DFT results

Au substituting for Ag in rock-salt AgCl (Fm-3m) (1 in 16) was studied in MACE-MPA-0 (machine-learned potential), where its substitutional energy equals 0.88 eV. Within DFT-PBEsol, the (110) surface of TiGeSi (F222) (4.2 Å thick layer) is found to have an electronic density of states near the Fermi level (within about 0.2 eV) of 0.509 states/eV per atom.